{"compound": "ordered PbHf0.5Ti0.5O3", "space_group": "R3, #146", "method": "r2SCAN with the gap of HSE06, with independent particles", "thin-film extinction coefficient (k) at λ = 532 nm": 0.00, "Re(ñ) of the film at 532 nm": 2.51}